Calculated properties

When ordered Mg0.5Hg0.25Zn0.25S (I-42m, no. 121) (at 300 K) is calculated with r2SCAN, the lattice heat conductivity is 4.0 W/mK, the lattice thermal conductivity κl in the absence of isotopic disorder is 4.0 W/mK, the lattice thermal conductivity at a grain size of 100 nm is 2.3 W/mK, the lattice thermal diffusivity αL is 2.4 mm²/s, the CV is 1.65 MJ/(m³ K) and the anharmonic linewidth/frequency (heat-capacity-weighted, %) is 2.0.